Computed values

| Compound | Symmetry | System | Method | Result |
|---|---|---|---|---|
| PbF3 | Fm-3m | (001) facet, film thickness 13.5 Å | DFT (PBEsol) | surface energy σ 0.18 J m-2 |
| Cd2Zn2S3Te | R3m | (11-20) surface, 4.0 Å film | HSE06 hybrid DFT | E_vac − E_VBM 6.51 eV |
| Fe2P | Pnma | (001) facet, film thickness 12.9 Å | HSE06 hybrid DFT | magnetic moment per atom 1.40 μ_B/atom |
| Nb2Pt | P4/nmm | - | r2SCAN meta-GGA | cell parameter a 3.349 Å; c-axis lattice parameter 9.213 Å; crystallographic density Dx 12.24 g/cc; average nearest-neighbor distance 2.739 Å; average distance d_avg from Pt to the 14 nearest atoms 2.977 Å |
| NiAs-type AlAs | P63/mmc | Ga substituting for Al, 1 in 24 | HSE06 hybrid DFT | mean density of states in a window of roughly ±0.4 eV centred on EF 0.164 states/eV per atom |
| BaLaBi | I4/mmm | neutral missing La atom, 30-atom supercell | r2SCAN meta-GGA | average outward movement of the atoms coordinating the defect site -0.142 Å; max. displacement of host atoms 0.486 Å |
| TaMnNiRh5 | Pmmm | - | MACE-MPA-0 (machine-learned potential) | formation energy -0.34 eV per atom |
| BiAs2SbSe2Te4 | Pm | - | HSE06+D3 | atomic volume 29.1 A^3/atom |